Within DFT-r2SCAN, the (10-10) facet of diiron silicide (Fe2Si) (P-62m) (5.6 Å slab) is found to have a surface energy of 2.26 J/m².

Within SevenNet-l3i5 (machine-learned potential), Ir8Hf (110) (I4/mmm) (11.6 Å slab) is found to have a surface energy of 2.25 J/m².

The (110) surface of TbHg (Pm-3m) (10.4 Å film) was studied in PET-OMat-S (machine-learned potential), where its surface energy equals 0.76 J/m².

L12 GaFe3 (311) (4.3 Å slab) was studied in DFT-HSE06 (remark: doubtful: it includes the strain energy of another functional's geometry), where its surface energy equals 1.76 J/m².

CuDyAs2 (100) (P4/nmm) (3.9 Å slab) was studied in BEEF-vdW (remark: doubtful: it includes the strain energy of another functional's geometry), where its surface energy equals 0.85 J/m².

The (110) surface of Ca4Mg5Sc (P4/mmm) (10.7 Å film) was studied in DFT-PBEsol, where its surface energy equals 0.70 J/m².

The (100) surface of Nb2CuSi2 (Immm) (12.8 Å film) was studied in HSE03 (remark: doubtful: it includes the strain energy of another functional's geometry), where its surface energy equals 2.46 J/m².

Within DFT-r2SCAN, ZnAgYLa (110) (P4mm) (5.1 Å slab) is found to have a surface energy of 0.99 J/m².

NiPt4 (110) (I4/m) (4.3 Å slab) was studied in DFT-HSE06 (remark: doubtful: it includes the strain energy of another functional's geometry), where its surface energy equals 2.13 J/m².

Within DFT-PBEsol, AuMoTi2 (110) (Fm-3m) (4.5 Å slab) is found to have a surface energy of 2.09 J/m².

Pd4Si (100) (P4/nbm) (11.0 Å slab) was studied in DFT-r2SCAN, where its surface energy equals 1.82 J/m².

Within DFT (LDA), CoTi (001) (Cmcm) (7.9 Å slab) (remark: doubtful: it includes the strain energy of another functional's geometry) is found to have a surface energy of 2.61 J/m².